Task: estimate the r2SCAN+rVV10 result for Er2SiBr2 (P-3m1).
Answer: E_f -1.57 eV atom⁻¹

Task: estimate the r2SCAN+U result for SnCr2TeO8 (Cmmm).
Answer: E_f -1.88 eV atom⁻¹

Q: What does DFT (r2SCAN) give for PtMg2Si2 (C2/m)?
A: The E_f is -0.53 eV atom⁻¹.

Q: What does r2SCAN+rVV10 give for GaGeBr5 (Cc)?
A: The E_f is -0.72 eV atom⁻¹.

Task: estimate the r2SCAN+rVV10 result for PuAuRbS3 (Cmcm).
Answer: E_f -1.37 eV atom⁻¹

Q: What does DFT (r2SCAN) give for TlBC4N4 (I41/a)?
A: The E_f is 0.21 eV atom⁻¹.

Task: estimate the DFT (r2SCAN) result for TiRh8Sn2 (Immm).
Answer: E_f -0.37 eV atom⁻¹

Q: What does DFT (r2SCAN) give for RuNiSc4 (P4/mmm)?
A: The E_f is -0.39 eV atom⁻¹.

Task: estimate the DFT (r2SCAN) result for Mo2WTa (Immm).
Answer: E_f -0.10 eV atom⁻¹

Q: What does r2SCAN+rVV10 give for C10H8F3NO3S (P21)?
A: The E_f is -0.46 eV atom⁻¹.

Q: What does r2SCAN+rVV10 give for Ca2GeTe3 (Immm)?
A: The E_f is -1.24 eV atom⁻¹.

Task: estimate the r2SCAN+U result for In2CeCsI6 (R3).
Answer: E_f -1.25 eV atom⁻¹

Task: estimate the DFT (r2SCAN) result for IrRhVMg (F-43m).
Answer: E_f -0.48 eV atom⁻¹

Task: estimate the DFT (r2SCAN) result for RbSrGaF6 (P312).
Answer: E_f -3.36 eV atom⁻¹

Task: estimate the r2SCAN+rVV10 result for Cd5CsCl11 (C2/m).
Answer: E_f -1.49 eV atom⁻¹

Task: estimate the r2SCAN+rVV10 result for K2LaPmTe4 (P2/m).
Answer: E_f -1.71 eV atom⁻¹

Task: estimate the r2SCAN+rVV10 result for GaMgLa3Se7 (P63).
Answer: E_f -1.89 eV atom⁻¹

Q: What does DFT (r2SCAN) give for ScNiIrSn (F-43m)?
A: The E_f is -0.61 eV atom⁻¹.

Q: What does DFT (r2SCAN) give for LaMoO4F (lanthanum fluoride molybdate) (P21/c)?
A: The E_f is -3.06 eV atom⁻¹.

Q: What does DFT (r2SCAN) give for Ba5Pt5Zn2 (C2/m)?
A: The E_f is -0.75 eV atom⁻¹.

Q: What does r2SCAN+rVV10 give for CsPbBr3 (P4/mbm)?
A: The E_f is -1.47 eV atom⁻¹.

Task: estimate the r2SCAN+rVV10 result for HgCeCs2Cl6 (Pmmn).
Answer: E_f -2.08 eV atom⁻¹

Q: What does r2SCAN+U give for VOF (vanadium(III) oxyfluoride) (P21)?
A: The E_f is -2.84 eV atom⁻¹.

Q: What does DFT (r2SCAN) give for Pt2NiCr (Pmmm)?
A: The E_f is -0.29 eV atom⁻¹.